{"compound": "CaCoSi", "space_group": "P4/nmm", "method": "r2SCAN", "magnetic moment [μB/atom]": 0.00}
{"compound": "NdPt2B2C", "space_group": "I4/mmm", "method": "r2SCAN", "formation energy [eV/atom]": -0.71}
{"compound": "TaBO4", "space_group": "I41/amd", "system": "gap: HSE06, wavelength: 589, thickness: 500", "method": "r2SCAN with independent particles and HSE06's gap, where absorption reaches 1 per μm", "remark": "by direct transitions alone, 0.18 eV above the indirect gap", "photon energy at which absorption reaches 1 per μm [eV]": 5.43}
{"compound": "CsInZr2O6", "space_group": "P-1", "method": "r2SCAN", "magnetic moment [μB/atom]": 0.00}
{"compound": "potassium iodide (KI)", "space_group": "Pm-3m", "method": "r2SCAN+rVV10", "hole self-trapping energy [eV]": 0.38, "depth of the self-trapped hole's level [eV]": 1.77, "hole hopping barrier [eV]": 0.10}
{"compound": "HfNCl", "space_group": "R-3m", "method": "r2SCAN+rVV10", "volume [Å³/atom]": 16.9}
{"compound": "KNi2MnO6", "space_group": "R-3", "system": "neutral O monovacancy (V_O)", "method": "r2SCAN+U", "change of the net moment by a vacancy [μB]": 2}
{"compound": "Mg2TiTa3O12", "space_group": "Cmm2", "system": "(100) surface", "method": "r2SCAN", "surface energy [J/m2]": 0.85}
{"compound": "SiGe/Si heterojunction with Ga–Sb atom pairs and +1.5% strain in the Si", "method": "PBEsol", "size of the barrier's strain [%]": 0.702}
{"compound": "NC–Si(NH)–O–Si–Cl dimers at −1% strain", "method": "VASP (PBE, half hole)", "N 1s shift [eV]": -0.70, "Si 2p shift of the right atom [eV]": 1.65}
{"compound": "Al on Al(100) at −2% strain, at 290 K and 3 ML/s", "method": "PBE hop and exchange barriers with kinetic Monte Carlo", "atoms swapped into the seed [%]": 0.0}
{"compound": "2.6 µm of 2H-AlGaN2, doped to 1e16 cm⁻³", "method": "VASP (mBJ)", "breakdown voltage [V]": 1380, "peak field at breakdown [MV/cm]": 5.54, "log10 of the tunnelling current at breakdown [A/cm²]": -6.55, "field at which electrons ionise 10⁴ times per cm [MV/cm]": 5.65}